Calculated properties

According to PBE, the (111) surface of L12 ScPt₃ (4.6 Å film) has a density of states N(E) averaged over approximately EF ± 0.2 eV of 1.157 states/eV per atom. According to r²SCAN+rVV10, a freestanding sheet of TaWS₃Se [C2/m, no. 12] (2 layers) has a density of states N(E) averaged over approximately EF ± 0.2 eV of 0.416 states/eV per atom. According to PBE, a (110) surface slab of HfRu (about 9 Å thick, with Zr for the outermost Hf) has a density of states N(E) averaged over approximately EF ± 0.2 eV of 0.737 states/eV per atom. According to PBE, the (112̄0) surface of PtCoO₂ delafossite (7.0 Å film) has a density of states N(E) averaged over approximately EF ± 0.2 eV of 0.530 states/eV per atom.